Q: What does DFT (r2SCAN) give for MnRuAl12 (space group Amm2)?
A: The mean Mn Bader volume is 29.2 Å^3, the mean Ru Bader volume is 38.0 Å^3 and the mean Al Bader volume is 12.2 Å^3.

Q: What does r2SCAN+rVV10 give for C5H3N3OS (space group C2/c)?
A: The mean C Bader volume is 10.2 Å^3, the mean H Bader volume is 5.8 Å^3, the mean O Bader volume is 18.4 Å^3, the mean N Bader volume is 13.8 Å^3 and the mean S Bader volume is 24.3 Å^3.

Task: estimate the DFT (r2SCAN) result for rhombohedral Ba3CaPdO6 (space group R-3c, No. 167).
Answer: mean Ba Bader volume 23.2 Å^3, mean Ca Bader volume 12.0 Å^3, mean Pd Bader volume 11.1 Å^3 and mean O Bader volume 14.1 Å^3

Q: What does r2SCAN+rVV10 give for tetragonal Rb2PdBr4Cl2 (space group I4/mmm, No. 139)?
A: The mean Rb Bader volume is 27.0 Å^3, the mean Pd Bader volume is 13.6 Å^3, the mean Br Bader volume is 33.7 Å^3 and the mean Cl Bader volume is 29.6 Å^3.

Task: estimate the r2SCAN+rVV10 result for monoclinic USnSe3 (space group P2_1/m, No. 11).
Answer: mean U Bader volume 20.2 Å^3, mean Sn Bader volume 27.3 Å^3 and mean Se Bader volume 28.8 Å^3

Task: estimate the r2SCAN+rVV10 result for orthorhombic Mg(XeF2)2(AsF6)2 (space group Pbam, No. 55).
Answer: mean Mg Bader volume 4.6 Å^3, mean As Bader volume 5.0 Å^3, mean Xe Bader volume 32.1 Å^3 and mean F Bader volume 14.7 Å^3

Task: estimate the DFT (r2SCAN) result for tetragonal Mg3Pt12Ge (space group P4/mmm, No. 123).
Answer: mean Mg Bader volume 4.9 Å^3, mean Pt Bader volume 18.0 Å^3 and mean Ge Bader volume 11.9 Å^3

Q: What does DFT (r2SCAN) give for orthorhombic Pd3Ag2Sn (space group Cmmm, No. 65)?
A: The mean Pd Bader volume is 17.0 Å^3, the mean Ag Bader volume is 16.0 Å^3 and the mean Sn Bader volume is 16.2 Å^3.

Task: estimate the DFT (r2SCAN) result for monoclinic AgPtO2 (space group C2/m, No. 12).
Answer: mean Ag Bader volume 18.0 Å^3, mean Pt Bader volume 14.2 Å^3 and mean O Bader volume 10.2 Å^3

Q: What does r2SCAN+rVV10 give for orthorhombic KCu2TaSe4 (space group Ama2, No. 40)?
A: The mean K Bader volume is 23.3 Å^3, the mean Cu Bader volume is 14.5 Å^3, the mean Ta Bader volume is 15.0 Å^3 and the mean Se Bader volume is 33.8 Å^3.

Q: What does DFT (r2SCAN) give for rhombohedral W2Cr3Si (space group R-3m, No. 166)?
A: The mean W Bader volume is 16.2 Å^3, the mean Cr Bader volume is 10.4 Å^3 and the mean Si Bader volume is 13.6 Å^3.

Q: What does r2SCAN+rVV10 give for orthorhombic cesium tetrabromogallate (space group Pnma, No. 62)?
A: The mean Cs Bader volume is 40.3 Å^3, the mean Ga Bader volume is 12.5 Å^3 and the mean Br Bader volume is 41.6 Å^3.

Q: What does DFT (r2SCAN) give for cubic Sc2AgIn (space group Fm-3m, No. 225)?
A: The mean Sc Bader volume is 12.7 Å^3, the mean Ag Bader volume is 27.7 Å^3 and the mean In Bader volume is 32.0 Å^3.

Q: What does DFT (r2SCAN) give for TiNb2Al2 (space group P4/mbm)?
A: The mean Ti Bader volume is 12.8 Å^3, the mean Nb Bader volume is 20.1 Å^3 and the mean Al Bader volume is 15.3 Å^3.

Q: What does DFT (r2SCAN) give for tetragonal SrMgPd (space group P4/nmm, No. 129)?
A: The mean Sr Bader volume is 22.7 Å^3, the mean Mg Bader volume is 8.1 Å^3 and the mean Pd Bader volume is 46.0 Å^3.

Task: estimate the DFT (r2SCAN) result for Pa2O4S (space group R-3m).
Answer: mean Pa Bader volume 15.3 Å^3, mean O Bader volume 10.3 Å^3 and mean S Bader volume 24.2 Å^3